DFT results

At the LDA level, Ta2O5 (Cmmm) (-0.8% biaxial strain in the (001) plane) shows a maximum first-shell bond length around oxygen of 2.161 Å and a strain perpendicular to the (001) plane of 0.094 %.

According to LDA, Sb1 Se4 V1 (No. 187) (in the ferromagnetic phase) has an enthalpy of formation of -0.3 eV/atom.

According to WC, Ba1 O9 Sr2 Zr3 (No. 164) has a calculated electronic band gap of 3.2 eV.

At the LDA level, Ag1 O1 (No. 131) (+1.5% biaxial strain parallel to (001)) (remark: without LO-TO splitting) shows an ω<sub>max</sub>(Γ) of 504 cm-1.